Simulation summary

crystal & symmetry & case & method & remark & result \\
\hline
electron-induced loss of a singly charged hydrogen cation from gas-phase TiH₂Cl leaving neutral TiHCl and 2 free electrons & - & - & CCSD(T)//ωB97X-D3(BJ) & not checked against measurements & reaction threshold energy from thermochemistry at 0 K 16.22 eV \\
gas-phase dissociative ionization e⁻ + EtCOOH → CH3CH2CO2⁺ (rearranged) + H + 2 e⁻ & - & parent molecule: propionic acid & ωB97M-V//ωB97X-D3(BJ) & - & reaction threshold energy from thermochemistry at 0 K 11.62 eV \\
polar o-phase (Pca21) Hf₀.₅Zr₀.₅O₂ (011) film with 6 layers of metal ions and vacuum on both sides & - & polar axis along c, alternating Hf and Zr planes, clean surfaces & r2SCAN+rVV10 & not checked against measurements; it may have no barrier to the lower form; only metastable & bond length averaged over cation layer 1 counting inward from the face toward which the polarization points 2.089 angstrom; bond length averaged over cation layer 2 counting inward from the face toward which the polarization points 2.130 angstrom; bond length averaged over cation layer 3 counting inward from the face toward which the polarization points 2.138 angstrom; bond length averaged over cation layer 4 counting inward from the face toward which the polarization points 2.130 angstrom; bond length averaged over cation layer 5 counting inward from the face toward which the polarization points 2.132 angstrom; bond length averaged over cation layer 6 counting inward from the face toward which the polarization points 2.082 angstrom \\
amorphous-phase Ga₂O₃ & - & O atom (bonded to 4 Ga; 3.50 Å from the defect) at an O vacancy (charge +2; the missing O was bonded to 3 Ga; nearest metals Ga at 2.1 Å, Ga at 2.4 Å, Ga at 3.0 Å, Ga at 3.2 Å and Ga at 3.5 Å) & DFT (r2SCAN) & such values missed their lab check; a learned potential made the glass; the structure isn't a minimum in HSE06; includes a lasting rearrangement of the glass & nuclear quadrupole coupling constant C_Q of ¹⁷O 2.78 MHz; asymmetry parameter η of the electric field gradient tensor 0.51 \\
AlOs & Pm3̄m & vacancies created by randomly removing Os atoms, 6.1 defects per 100 lattice sites, i.e. 12% of the Os sublattice & r2SCAN on PBEsol geometries & - & approximate relative contribution of aluminum to the PDOS at EF 1 %; approximate relative contribution of osmium to the PDOS at EF 99 % \\
[Fe(C₂H₄NO₂)(OH)(H₂O)₃]⁺ in aqueous solution & - & octahedral, sextet, ligand bound by 1 amine N and 1 carboxyl O; ligand, in any protonation state: glycinate & B3LYP-D4/C-PCM with 12 explicit outer waters & - & average Fe–O(carboxyl) bond length 2.040 angstrom; average Fe–N(amine) bond length 2.181 angstrom; mean iron–oxygen distance for coordinated OH⁻ 1.869 angstrom; average Fe–O distance to the coordinated water molecules 2.101 angstrom; count of donated hydrogen bonds to outer-sphere water 9; number of solute–outer water hydrogen bonds with the solute as acceptor 4 \\
3-layer stack of BN in Ab Bc Ca stacking & - & site letters run upward through the stack, cations lowercase and anions uppercase & rev-vdW-DF2 & not checked against measurements & average electrostatic potential at the atoms of layer 2 relative to those of layer 1 (layers numbered from the bottom) 161.0 mV; average electrostatic potential at the atoms of layer 3 relative to those of layer 2 (layers numbered from the bottom) 109.3 mV \\
Co(0001) (clean surface) & - & Si atom (bonded to 2 N and 2 C) of intact adsorbed SiMe2(NMe2)2, surface coverage 1.19 nm⁻² & r2SCAN ΔSCF on r2SCAN+rVV10 geometries & not checked against measurements; the hole is probably overscreened in this small cell & core-level Si 2p3/2 binding-energy shift (relative to Si bonded to 2 N and 2 C in gaseous SiMe2(NMe2)2, after adding the adsorbate-free surface's work function) 0.90 eV; final-state (screening) part of the Si 2p3/2 shift (relative to Si bonded to 2 N and 2 C in gaseous SiMe2(NMe2)2, after adding the adsorbate-free surface's work function) -1.79 eV \\
wurtzite GaN & P63mc & interstitial Fe, charge +3, spin 5/2, about C3v symmetry, nucleus: Ga with 4 N at 1.93 to 2.05 Å, 3.99 Å from the atom with the most spin, mean of 3 alike & DD-PBE0 on HSE06 geometries & the isotropic part lacks core polarization & isotropic hf interaction constant a of ⁶⁹Ga 10.4 MHz; dipolar hyperfine coupling T(⁶⁹Ga) (A∥ = A_iso + 2T) 2.00 MHz \\
bare TiN(100) & - & reaction [C2H6N]* + Ru(tmm)(CO)3 → [C2H6N]Ru(tmm)(CO)2* + CO (Ru(tmm)(CO)3 = tricarbonyl(trimethylenemethane)ruthenium) at a full inhibitor layer of bis(dimethylamino)dimethylsilane (bound by SiMe2(NMe2)2 → SiC4H12N* + C2H6N*; 1.1 per nm²), 1.78 nm² cell & r2SCAN+rVV10 & its electronic state is in doubt & Bader charge of the reacting N atom at the transition state -1.17 e; Bader charge of the reacting Ru atom at the transition state 0.77 e; Bader charge of the reacting C atom at the transition state 0.82 e \\
amorphous SiO2 with 4.1 OH per nm² & - & reaction O-H* + SiMe3(OMe) → O-SiMe3* + MeOH (SiMe3(OMe) = methoxytrimethylsilane), 1.45 nm² cell & r2SCAN+rVV10 & one patch of a glass that a learned potential made; the slab has a lower form & dTS(H–O) of the bond formed in the reaction 0.98 angstrom; dTS(Si–O) of the bond formed in the reaction 2.12 angstrom; dTS(O–H) of the bond cleaved in the reaction 1.83 angstrom; dTS(Si–O) of the bond cleaved in the reaction 1.86 angstrom; lower bound for the imaginary normal-mode frequency of the first-order saddle point 124 1/cm; zero-point correction to the activation energy measured from the separated reactants 0.10 eV \\
polar orthorhombic (Pca21) ZrO2 with N on 3.12% of the anion sites and compensating vacancies on 1.56% of the O sites & - & stress-free, Zr32O61N2 cell, uniform polarization reversal with oxygen crossing the cation planes, through Pbcm & DFT (r2SCAN) & not checked against measurements & switching barrier Eb 156.1 meV per formula unit; energy of the switched state relative to the initial state, with the dopant sites unchanged 18.2 meV per formula unit; c-axis spontaneous polarization, half the polarization change on switching 67.6 μC/cm2 \\
anatase-phase TiO₂ in which 1 Ba and 2 Ta replace Ti atoms in a cell of 8 formula units & - & most favorable arrangement found, P2 symmetry, no external stress & r2SCAN+rVV10 & not checked against measurements & average bond length at the Ti sites 1.914 angstrom; smallest nearest-neighbor distance around Ti 1.727 angstrom; CN_eff(Ti) 5.2; largest deviation of Ti from its ideal lattice site 0.38 angstrom; average bond length at the Ta sites 1.973 angstrom; smallest nearest-neighbor distance around Ta 1.881 angstrom \\
otherwise clean Si₀.₇₅Ge₀.₂₅(001)-2x1 & - & reaction H* + H* → H2(g) (recombinative desorption) at neighbouring atoms of two dimers in one row (Si-H and Si-H), A = 2.41 nm² per surface cell & transition-state theory on rev-vdW-DF2//r2SCAN+rVV10 & r2SCAN+rVV10 missed its lab check on barriers; one random arrangement of the alloy & log k (base 10, s⁻¹), 400 °C 0.5; log k (base 10, s⁻¹), 600 °C 3.4; log k (base 10, s⁻¹), 800 °C 5.3; log k (base 10, s⁻¹), 1000 °C 6.6 \\
gaseous CrOCl2 & - & name: dichlorooxochromium & ωB97M-V//ωB97X-D3(BJ) & - & ΔE_relax (anion, neutral geometry → anion geometry) -0.45 eV \\
S at the asymmetric 35.4° grain boundary (1 -4 1)/(-11 -4 5) (Σ27) in L12 Al3Sc & - & lowest arrangement found, 1.88 solute atoms per nm² & r2SCAN + Landauer transport & this method missed its lab check on pure metals' clean boundaries; the solute changed the boundary's structure; a lower structure may exist & change in specific resistance relative to the clean grain boundary 0.25 fΩ m²; areal resistance 2.01 fΩ m²; mean reflection coefficient for electrons arriving from the (1 4̄ 1) grain 54.0 %; mean reflection coefficient for electrons arriving from the (1̄1 4̄ 5) grain 52.9 %; area-normalized Landauer conductance 0.2656 ×10¹⁵ S/m² \\
the gas-phase dissociation BMeBr2 → BMeBr + Br & - & - & CCSD(T)//ωB97X-D3(BJ) & not checked against measurements & bond dissociation energy (BDE) at 0 K 4.35 eV \\
Mo₃Si(110) slab with one F atom substituted at the Mo site 2.4 Å below its Si-terminated surface & - & - & RPBE on rescaled rev-vdW-DF2 geometries & the same calculation in rev-vdW-DF2 missed its lab check on pure metals & substitution energy of F for Mo (F referenced to gas-phase HF minus ½ H₂, Mo to solid Mo) 3.55 eV; energy of segregation from the corresponding site 4.1 Å deep to this site (negative if favorable) -0.18 eV \\
zinc-blende gallium(III) phosphide & F4̄3m & Si substitutional on P, q = -1, without phonon-carrier scattering & r2SCAN + T-matrix and Boltzmann transport & this method missed its lab check on dopants that give free carriers; the defect's scattering is probably a little low & lattice contribution to the thermal conductivity at room temperature with 1 × 10¹⁷ defects per cm³ 104 W/(m·K); lattice thermal conductivity at room temperature for a defect concentration of 1 × 10¹⁸ cm⁻³ 104 W/(m·K); lattice thermal conductivity at room temperature for a defect concentration of 1 × 10¹⁹ cm⁻³ 102 W/(m·K); κ_latt(300 K) at a defect concentration of 1×10²⁰ cm⁻³ 90.1 W/(m·K); lattice thermal conductivity at room temperature for a defect concentration of 1 × 10²¹ cm⁻³ 54.7 W/(m·K) \\
bare monoclinic ZrO2(-111) & - & etch step COF2(g) → COF (on 1 O and 1 Zr) + F (on 1 Zr) (COF2 breaking its C-F bond), 1.33 nm² cell & r2SCAN+rVV10 & - & ΔE_ZPE of adsorption into the pre-reaction state 0.03 eV; ZPE correction to the reaction energy (separated reactants → product) 0.07 eV \\
the aqueous cleavage of the Ti-O bond of Ti(OH)3-OSi(OH)3 (a cluster model of a silicate of Ti) by H2O2 (keeping its O-O bond) & - & 3 further explicit waters, etchant at 1 mol/L, a path on which the metal first binds the new group & ωB97M-V/C-PCM//B3LYP-D4 & this method missed its lab check; the change with temperature is unreliable; a lower path may exist; the metal has fewer neighbors than in many solids, so may react far more easily than its film; the metal may hold too few waters; ωB97M-V's barriers on metals are below measured ones; forms with a further bridge, which can be much lower, were left out & log10 of the reaction rate per bond in 1/s from the Eyring equation at 80 °C with 1 M etchant 4.9 \\
Si & Fd-3m & interstitial Al at the Lomer edge dislocation, Burgers vector 1/2⟨110⟩, line along ⟨110⟩, glide plane (001), core structure: 5/7 ring, one defect per 15.4 Å of line & DFT (r2SCAN) & this method missed its lab check; the crystal between the cell's cores is strongly sheared & defect–dislocation binding energy at midgap EF, q = -1 at the core and q = +1 in the bulk, positive for attraction 1.47 eV; segregation energy to the dislocation for charge state +1, sign chosen so that positive means attraction 1.15 eV \\
6-atom Cu cluster on the bare MgO(100) surface & - & without surface reaction & r2SCAN+rVV10 & this method missed its lab check; the flat form isn't level & energy of the heaped or upright form less the flat-lying form -0.64 eV \\
*CH₂NH → *CHNH + *H on theta-CuAl₂(001) (Al-terminated) & - & - & rev-vdW-DF2 & - & length of the breaking C-H bond in the transition state 1.76 angstrom; absolute value of the transition-state imaginary frequency, frozen slab 359 1/cm; net atomic Bader charges summed over the adsorbate in the transition state -1.62 e; ZPE difference between transition state and initial state -0.17 eV \\